[ωB97X-D3(BJ)] gaseous HfCl3(NH2)⁻, doublet, anion of: amidotrichlorohafnium: net spin population on the amido moiety in the Hirshfeld scheme = 0.03
[ωB97X-D3(BJ)] gaseous GeH3(NH2)⁺, doublet, cation of: aminogermane: net spin population on the amido moiety in the Hirshfeld scheme = 0.91